compound & symmetry & case & method & remark & result \\
\hline
CO on Rh(111) & - & periodic surface cell of 1.01 square nanometres & rev-vdW-DF2 & - & Φ(θ = 7.9 nm⁻²) 7.17 eV; mean Bader partial charge summed over each adsorbate, at 7.9 adsorbates per square nanometer -0.23 e; Φ(θ = 9.9 nm⁻²) 7.07 eV; mean Bader partial charge summed over each adsorbate, at 9.9 adsorbates per square nanometer -0.19 e; Φ(θ = 11.9 nm⁻²) 7.06 eV; mean Bader partial charge summed over each adsorbate, at 11.9 adsorbates per square nanometer -0.17 e \\
amorphous SiO2 with 4.1 OH per nm² & - & reaction O-SiH(NMe2)2* → O-SiH(NMeCH2)* + HNMe2 (hydrogen transfer between ligands; following O-H* + SiH(NMe2)3 → O-SiH(NMe2)2* + HNMe2; the grafted Si is bonded to one O of the surface), 1.45 nm² cell & ωB97M-V//r2SCAN+rVV10 & not checked against measurements; one patch of a glass that a learned potential made; other bonds change too & ΔE$_{rxn}$ (separated products) 2.93 eV; energy of reaction to the adsorbed products (desorption not included) 1.49 eV; desorption energy of the gaseous product 1.44 eV \\
gas-phase dissociative ionization e⁻ + SiF4(py) → SiF4 + pyridine⁺ + 2 e⁻ & - & py: pyridine & ωB97M-V//ωB97X-D3(BJ) & not checked against measurements & thermochemical reaction threshold ΔE(0 K) 9.52 eV \\
wurtzite OZn & - & $\mathrm{Ge_{Zn}}$ defect, net charge +2 per defect, number density 1 x 10^20/cm^3, scattering by free charge carriers excluded & HSE06 (partly with r2SCAN force constants) + T-matrix and Boltzmann transport & the same calculation in r2SCAN missed its lab check on dopants that give free carriers; the defect's scattering is probably a little low & average rate of phonon scattering by defects at 1.5 THz 0.99 ns⁻¹; average rate of phonon scattering by defects at 2 THz 3.4 ns⁻¹; average rate of phonon scattering by defects at 3 THz 44 ns⁻¹; average rate of phonon scattering by defects at 4 THz 58 ns⁻¹ \\
the reaction WOF4* + Si* → WOF3* + SiF* on W(110) & - & - & r2SCAN+rVV10//rev-vdW-DF2 & this method puts whole depositions too far uphill & reaction energy E$_{rxn}$, non-interacting separate adsorbates -1.10 eV \\
vacancy-compensated Na-doped wurtzite ZnO (Na on 4.17% of cation sites, vacancies on 2.08% of O sites) & - & fully relaxed, single Zn$_{46}$Na$_2$O$_{47}$ SQS & r2SCAN & not checked against measurements & a-axis lattice parameter 3.254 Å; cell length c 5.227 Å \\
amorphous In-Ga-Zn oxide (In:Ga:Zn = 2:2:1) & - & O atom (bonded to 2 In, 1 Ga and 1 Zn; 2.66 Å from the defect) at interstitial H (charge -1; as a hydroxyl; nearest metals Ga at 2.3 Å, Ga at 2.8 Å, In at 2.9 Å, Zn at 2.9 Å and In at 3.3 Å) & r2SCAN & not checked against measurements; a learned potential made the glass; metals trap two of the electrons, and in HSE06 such forms are almost never as stable as charge +1; includes a lasting rearrangement of the glass; without the cell's charged background, about 0.2 eV higher per unit of positive charge; with the core hole its sign may differ & ΔE$_B$(O 1s, initial state) with respect to the pristine-film O average -0.12 eV; initial-state O 1s core-level binding energy shift relative to the same atom in the defect-free structure -0.21 eV \\
zincblende GaN with 6.25% Ge and 2.08% charge-compensating vacancies on the cation sublattice & - & fully relaxed, single Ga$_{44}$Ge$_3$N$_{48}$ SQS & r2SCAN+rVV10 & not checked against measurements & ΔE relative to wurtzite 17.8 meV per formula unit \\
Ti_Si substitutional defect at the (112) symmetric [1$\bar{1}$0]-tilt grain boundary in C11b WSi$_2$ & - & solute coverage of one atom per 0.82 nm² & PBEsol & not checked against measurements & Rice-Wang embrittlement energy per solute atom, signed negative for embrittlers and positive for cohesion enhancers, solute at its lowest-energy site on either fracture surface 0.43 eV \\
α-As2Te3 & C2/m & O on Te's site, on the 4i site with 3 As neighbours at a mean 2.82 Å, with the pure elements as reservoirs & r2SCAN+rVV10 with HSE06 band edges & a lower state may be missing; not checked against measurements & formation energy for E$_F$ in the middle of the band gap -1.09 eV; favored charge state for the Fermi level at the gap center 0.00 e \\
SnO$_2$ (rutile, P4₂/mnm, clean (110) surface) & - & reaction Sn* + TiCl4(g) → [1 Ti in Sn's place]* + SnCl4(g) at a top Sn atom (originally bonded to 5 O), in-plane supercell area: 1.29 nm2 & r2SCAN+rVV10 & not checked against measurements; sensitive to the slab's thickness & conversion-step reaction energy (negative = exothermic) -0.59 eV \\
layer of Mo(ads) on Si-terminated hex-MoSi$_2$(10$\bar{1}$1) & - & periodic surface cell of 1.07 square nanometres & optB88-vdW//rev-vdW-DF2 & not checked against measurements; the surface itself rearranges; lies above a mixture of thinner and denser layers in rev-vdW-DF2; may be far too high, as forms that rebuild the surface were set aside & average formation energy per adsorbed species at 7.5 per square nanometre, referred to solid molybdenum 0.80 eV; average formation energy per adsorbed species at 9.4 per square nanometre, referred to solid molybdenum 0.72 eV \\
germanium atom replacing tungsten in a free-standing 2H-WS$_2$ monolayer & - & - & HSE06 & - & upper limit of the stable charge-state range 1 e; most negative thermodynamically stable charge -2 e \\
intermetallic HgTl & Pm$\bar{3}$m, no. 221 & r2SCAN lattice parameters and atomic positions & PBEsol & - & v$_F$ (Fermi-surface average) 12.2 ×10⁵ m/s \\
lone Mn atom on free-standing defective graphene with a two-atom vacancy & - & at the relaxed adatom position & r2SCAN+rVV10 & - & net atomic charge of Mn from Bader analysis 1.24 e; Hirshfeld magnetic moment of Mn 3.40 μB; total magnetic moment 3 μB; shortest manganese–carbon distance 1.99 Å \\
Hf$_{0.5}$Zr$_{0.5}$O$_2$:Yb (Pca2₁, 6.25% cation-site substitution, 1.56% of O sites vacant for charge balance) & - & σ = 0, Hf$_{15}$Zr$_{15}$Yb$_2$O$_{63}$ SQS (one configuration), monodomain, direction 1 = longest axis, direction 3 = +P defined from the fluorite structure & r2SCAN & not checked against measurements & 33 component of the piezoelectric stress tensor e -1.20 C m⁻²; 31 component of the piezoelectric stress tensor e -1.50 C m⁻²; 32 component of the piezoelectric stress tensor e -1.51 C m⁻²; 15 component of the piezoelectric stress tensor e -0.23 C m⁻²; 24 component of the piezoelectric stress tensor e 0.65 C m⁻² \\
the gas-phase oxidative addition Rh(CH2CHCH2)(CO) + SiH4 → RhH(CH2CHCH2)(SiH3)(CO) & - & - & ωB97M-V//ωB97X-D3(BJ) & this method missed its lab check on transition metals' reaction enthalpies; the bond is only partly broken in the product & Δ$_r$H(298 K) -130.2 kJ/mol; Gibbs free energy of reaction at 100 °C and 1 bar -75.7 kJ/mol; Gibbs free energy of reaction at 200 °C and 1 bar -60.9 kJ/mol; Gibbs free energy of reaction at 300 °C and 1 bar -46.3 kJ/mol; Gibbs free energy of reaction at 400 °C and 1 bar -31.8 kJ/mol \\
GaN in the flat-layer P6_3/mmc-type hexagonal structure (planarity imposed), cation sites 12.5% occupied by Ti and 4.17% vacant for charge neutrality & - & fully relaxed, single Ga$_{40}$Ti$_6$N$_{48}$ SQS & r2SCAN+rVV10 & the same calculation in HSE06 missed its lab check & computed VBM–CBM gap (counting any defect levels) 1.8 eV \\
(0001)-oriented β-Si$_3$N$_4$ with 6.0 NH$_2$ and 6.0 NH surface species per nm² & - & band of the rock of CH3 bonded to N (the 4th highest in wavenumber of 4 such; one mode per cell) at the reacting site after the step N-H* + SiMe3(NMe2) → N-SiMe2(NMe2)* + CH4, slab model with a cell area of 1.5 nm² & rev-vdW-DF2 & such values missed their lab check in r2SCAN+rVV10; the product may have lower forms & harm. freq. 1046 cm^-1 \\
polar orthorhombic (Pca21) HfO2 with Ce on 6.25% of the cation sites & - & (001) film at -3% biaxial strain, one quasi-random Hf30Ce2O64 cell, single domain, axis 1 the long one and 3 along the polarization as counted from fluorite & LDA & not checked against measurements & stiffness tensor element c$_{44}$ 97 GPa; stiffness tensor element c$_{55}$ 108 GPa; stiffness tensor element c$_{66}$ 159 GPa \\
ionizing electron collision that splits a free MnI molecule to give I + Mn⁺ + 2e & - & - & B2GP-PLYP-D3(BJ)//ωB97X-D3(BJ) & not checked against measurements; includes a large, rough spin-orbit shift & thermochemical reaction threshold ΔE(0 K) 9.55 eV \\
monoclinic (P21/c) HfO2 with Si on 6.25% of the cation sites & - & clamped to the polar phase's (001) plane at -1% biaxial strain, in its own lowest orientation, one quasi-random Hf30Si2O64 cell & r2SCAN+rVV10 & the monoclinic phase is strongly distorted & effective coordination number (ECN) of Si 4.7; average bond distance of Si to its bonded neighbors 1.739 Å; effective coordination number (ECN) of Hf 6.5; average bond distance of Hf to its bonded neighbors 2.113 Å; effective coordination number (ECN) of O 3.1; average bond distance of O to its bonded neighbors 2.071 Å \\
aqueous SiH$_2$F-H + H2O reaction (Si-H cleavage) & - & model with 3 extra explicit waters, reacting associatively in pure water & PBE0-D3(BJ)/SMD//B3LYP-D4 & this method missed its lab check; no saddle was found, so a constrained structure stands in for it; in ωB97M-V/SMD it lies below a neighboring minimum, so is no barrier from that side & free energy of the Si–O bond-forming transition state TS1 relative to the isolated reactants at 25 °C 17.9 kJ/mol \\
WI$_5$⁻ formation by electron attachment to gas-phase WI$_6$ with loss of a neutral iodine atom & - & - & ωB97M-V//ωB97X-D3(BJ) & not checked against measurements; far from the other functionals; the neutral has a lower form & thermochemical reaction threshold ΔE(0 K) -3.78 eV \\
adsorbed SiClI$_3$ on Si-terminated Mo$_3$Si(110) & - & - & optB88-vdW//rev-vdW-DF2 & the same calculation in rev-vdW-DF2 missed its lab check on binding energies; some starts fell apart, so it may be short-lived & ΔG of adsorption at 200 °C and a pressure of 10 Pa, harmonic adsorbate model -1.07 eV; ΔG of adsorption at 300 °C and a pressure of 10 Pa, harmonic adsorbate model -0.80 eV; ΔG of adsorption at 400 °C and a pressure of 10 Pa, harmonic adsorbate model -0.53 eV \\
indium gallium zinc oxide (InGaZnO$_4$) & P2/m, no. 10 & $\mathrm{V_{O}}$–$\mathrm{Zn_{Ga}}$, Ga and Zn ordered in rows, charge +1, on the O site with 2 Ga at 1.88 to 2.15 Å and 2 Zn at 1.97 Å, atom: Zn with 4 O at 1.94 to 2.08 Å, part of the defect & r2SCAN & - & ground-state Bader charge of Zn 1.28 e; shift in the QTAIM atomic charge of Zn from its value in the defect-free crystal -0.05 e \\
interstitial O in amorphous In-Ga-Zn oxide (In:Ga:Zn = 1:4:1) & - & at a site where it rests at charge 0 as a peroxide ion, with O bonded to Zn at 1.96 Å, Ga at 2.08 Å, and O bonded to Ga at 1.88 Å, Zn at 2.08 Å, Fermi level at the conduction band minimum, against ½O2 & HSE06 (relaxed in HSE06) & a learned potential made the glass; not checked against measurements, and a related check on crystals missed; one site in one model & ΔE$_f$ (charge 0) 0.72 eV; ΔE$_f$ (charge -1) 0.14 eV; ΔE$_f$ (charge -2) -0.99 eV \\
gas-phase dissociative ionization e⁻ + ZrMeCl3 → ZrCl3 + CH3⁺ + 2 e⁻ & - & - & B2GP-PLYP-D3(BJ)//ωB97X-D3(BJ) & not checked against measurements & thermochemical reaction threshold ΔE(0 K) 12.77 eV \\
an extra Ru atom in amorphous ZrO2 & - & mean over cells' lowest sites & PBEsol on r2SCAN geometries & not checked against measurements; a learned potential made the glass & (4+/3+) CTL above the VBM 1.12 eV; (3+/2+) CTL above the VBM 1.62 eV; (2+/0) CTL above the VBM 2.31 eV \\
one Ir-for-Si substitution 1.5 Å deep in CoSi$_2$(111) with Si termination & - & - & RPBE on rescaled rev-vdW-DF2 geometries & the same calculation in rev-vdW-DF2 missed its lab check on pure metals; the thin clean slab is slightly more stable with its upper planes slid & substitution energy of Ir for Si relative to bulk Ir and bulk Si 0.54 eV; segregation energy relative to the equivalent site 6.1 Å below the surface (negative if this site is favored) 0.26 eV \\
amorphous In-Zn-O with In:Zn = 1:2 & - & Zn atom (bonded to 4 O; 3.77 Å from the defect) at an O vacancy holding two H (charge 0; as two H on metals; the missing O was bonded to 4 In; nearest metals In at 2.3 Å, In at 2.6 Å, In at 2.6 Å, In at 2.8 Å and Zn at 3.0 Å) & r2SCAN & not checked against measurements; a learned potential made the glass; with the core hole its sign may differ & ΔE$_B$(Zn 1s, initial state) with respect to the pristine-film Zn average -0.32 eV; initial-state Zn 1s core-level binding energy shift relative to the same atom in the defect-free structure -0.02 eV \\
gas-phase dissociative electron attachment e⁻ + Se(OEt)2 → Se(OEt)⁻ + OEt & - & - & PBE0-D3(BJ)//ωB97X-D3(BJ) & not checked against measurements; a structure keeps a stray imaginary mode & thermochemical reaction threshold ΔE(0 K) 0.49 eV \\